First-principles data

When the band of the Si-O stretch of OH bonded to Si (mixed with the bend of OH bonded to Si; motion of the slab's own bonds; 5 modes per cell) at the reacting site before the step O-H* + Si(nPr)Cl3 → O-SiCl3* + C3H8 on α-cristobalite SiO2(101) with 4.9 single silanols per nm² (1.6 nm² cell) is calculated with DFT (PBEsol), the average length of the bonds undergoing the stretching vibration is 1.641 angstrom. When a surface Cu atom (bonded to 9 Cu, and to Si of the adsorbate; level with the adsorbate-free surface's top heavy atom; one of 2 alike) beside the adsorbed product of the step SiH3(NiPr2) → SiH3* + NiPr2* on adsorbate-free Cu(111) (coverage 1.14 per nm²) is calculated with r2SCAN+rVV10 (remark: the product may have lower forms), the shortest Cu-Cu bond distance is 2.48 angstrom, the d_max(Cu–Cu) is 2.56 angstrom and the r(Cu_surf–Si_ads) is 2.44 angstrom. We ran RPBE//r2SCAN+rVV10 on the reaction Hf* + F* + NH3(g) → Hf(NH2)* + HF(g) at a top Hf atom (originally bonded to 6 F; already out on the surface, 6.3 Å from its lattice site) on fluorinated m-HfO2(-111), F areal density 18.3 × 10¹⁴ cm⁻² (in a rebuilt form of the surface, 1.31 nm² cell) (remark: not checked against measurements; the surface has many rebuilt forms, and lower ones may exist; the surface is metastable, as it has a lower form) and found that its reaction energy ΔE for taking up the ligand is 1.01 eV. When the wet-etch step in which aqueous HF and H3O⁺ together break the Ge-O bond of the SiGe oxide model GeF3-OSiH3 (3 further explicit waters, etchant at 1 mol/L, its parts already together, associative path) is calculated with PBE0-D3(BJ)/SMD//B3LYP-D4 (remark: this method missed its lab check; the vibrations don't confirm a saddle), the Gibbs energy of activation at 25 °C taken as the largest increase from the reactants or any preceding minimum is 34.8 kJ mol⁻¹ and the log10(k_Eyring/s⁻¹) per bond at 25 °C with 1 mol/L pre-associated etchant is 6.7. When CH2CH2I* → C2H4* + I* on Pt(111) is calculated with rev-vdW-DF2 (remark: not checked against measurements), the reaction energy E_rxn, non-interacting separate adsorbates is -1.43 eV. When a surface As atom (bonded to 3 Ga, and to Ti of the adsorbate; 0.3 Å below the adsorbate-free surface's top heavy atom) beside the adsorbed product of the step TiCl4 → TiCl3* + Cl* on bare GaAs(110) (coverage 0.74 per nm²) is calculated with HSE06 ΔSCF on r2SCAN+rVV10 geometries (remark: its lab check passed, but had no case like this; its calibration, in a metal, may not carry over; the product may have lower forms), the BE(As 3d5/2) relative to E_vac of the surface prior to adsorption (single-line experimental calibration) is 46.06 eV. When interstitial C in monoclinic ZrO2 (space group P21/c) (net spin 1 μB at charge -3 and 0 μB at charge -4, in a metastable form at charge -3) is calculated with HSE06 hybrid DFT (remark: one charge is never the lowest (negative U); the same atoms are lower as another defect; the host also self-traps holes; such barriers missed their lab check, and real ones can be far lower), the nonradiative hole capture barrier in the Marcus approximation, charge state -4 before capture is 0.86 eV. When vapor-phase GeH2 insertion into a bond of SiH2I2 producing GeH3SiHI2 is calculated with ωB97X-D3(BJ), the ΔS‡ at 298 K and 1 bar, singlet, vs. separated reactants is -149.1 J/(mol K) and the zero-point vibrational energy contribution to the TS enthalpy relative to the separated reactants, singlet path is 7.8 kJ mol⁻¹.